According to r2SCAN+U, BaMo(AsO₄)₂ in P-3, #147 has a Curie Weiss temperature of -14 K.
According to r2SCAN, Ca₂GaIrO₆ in P2₁/c, #14 has a Curie Weiss temperature of -59 K.
According to r2SCAN+rVV10, GdHBr₂ in P6₃/mmc, #194 has a Curie Weiss temperature of -18 K.
At the r2SCAN+U+rVV10 level, Mo₃SCl₇ in P3m1, #156 shows a Curie Weiss temperature of -125 K.